When TiOF2 in C2/m (window: 120 400) is calculated with r²SCAN, the strongest Raman line between 120 and 400 cm⁻¹ is 253 cm⁻¹, the scattering efficiency of the strongest Raman line between 120 and 400 cm⁻¹ is 59.7 10⁻⁹ per cm and steradian, the scattering efficiency of all the Raman lines between 120 and 400 cm⁻¹, longitudinal ones aside is 185.9 10⁻⁹ per cm and steradian, the share of the strongest Raman line between 120 and 400 cm⁻¹ in the area of all above 50 cm⁻¹, longitudinal ones aside is 2 % and the highest vibration at Γ, without the longitudinal shift is 716 cm⁻¹.